crystal  symmetry  case  method  remark  result
Si  -  H–O complex (H_{i}–O_{i}), net spin 0 μB at charge +1 and 1 μB at charge 0  r²SCAN  one charge is never the lowest (negative U); such barriers missed their lab check, and real ones can be far lower  E_b (Marcus), electron capture, q = +1 0.04 eV; non-radiative hole-capture barrier by Marcus theory, starting from charge state 0 1.82 eV
bare Rh(111)  -  surface Rh atom (bonded to 9 Rh, and to Mo of the adsorbate; 0.1 Å above the adsorbate-free surface's top heavy atom) beside the adsorbed product of the step MoF6 → MoF5* + F*, coverage 1.01 per nm²  r2SCAN ΔSCF on r2SCAN+rVV10 geometries  its lab check passed, but had no case like this; the product may have lower forms  binding energy of the Rh 3d5/2 photoemission line (zero at the Fermi level, calibrated using one measured line) 307.67 eV; Rh 3d5/2 chemical shift referenced to the substrate's own Rh 3d5/2 line 0.45 eV; Rh 3d5/2 XPS shift due to initial-state effects, measured from the substrate's own peak 0.07 eV; final-state contribution to the Rh 3d5/2 core-level shift relative to the substrate peak 0.38 eV
2H-MoS2  -  Er atom occupying a Mo lattice site  DD-RSH-CAM + a hydrogenic model with r2SCAN's band mass  the carriers may be the host's own; this method missed its lab check; 4f levels left out  transition level ε(0/−1) measured from the VBM 0.09 eV; transition level ε(0/−1) measured down from the CBM 1.38 eV
CH3NH_ads → CH3N_ads + H_ads on silicon-terminated Mo3Si(110)  -  -  RPBE//rev-vdW-DF2  not checked against measurements  energy change of the surface reaction, each species adsorbed on its own 0.48 eV
SiO2  P3121  α-quartz structure, in biaxial tension in (10-10), equal strains in the plane, free along its normal  r²SCAN  -  normal stress σ along the in-plane [-12-10] direction at the highest point of the stress-strain curve (σ > 0 in tension) 35.5 GPa; normal stress σ acting in the plane at 90° to [-12-10], at the highest point of the stress-strain curve (σ > 0 in tension) 35.6 GPa; minimum Si–O distance at maximum stress among atoms that are neighbors in the unstrained crystal 1.67 Å; maximum Si–O bond length at peak stress (bonds as defined in the unstrained crystal) 1.87 Å
Si vacancy in freestanding monolayer WSi2N4  -  -  dielectric-dependent range-separated hybrid r2SCAN  a further charge may be stable  thermodynamically stable charge state with the Fermi level at mid-gap -2 e; largest stable q (signed) 0.00 e; lowest stable charge state -2 e
unpassivated Pt(111) surface  -  reaction Ru(dmbd)(CO)3 → Ru(dmbd)(CO)2* + CO* (dissociative adsorption; dmbd = 2,3-dimethylbutadiene), 1.07 nm² cell  r2SCAN+rVV10  its electronic state is in doubt  Bader partial charge of the reacting platinum atom at the transition state -0.07 e; Bader partial charge of the reacting ruthenium atom at the transition state 0.76 e; Bader partial charge of the reacting carbon atom at the transition state 1.03 e
ZnO  -  Ti atom occupying a Zn lattice site, charge +2, no free-carrier scattering, 1e20 defects/cm³  PBEsol (partly with r2SCAN force constants) + T-matrix and Boltzmann transport  the same calculation in r2SCAN missed its lab check on dopants that give free carriers; the defect's scattering is probably a little low; the longest shear waves are probably too slow  average phonon-defect relaxation rate 1/τ at 0.5 THz, force-constant change only 0.030 ns⁻¹; average phonon-defect relaxation rate 1/τ at 1 THz, force-constant change only 0.32 ns⁻¹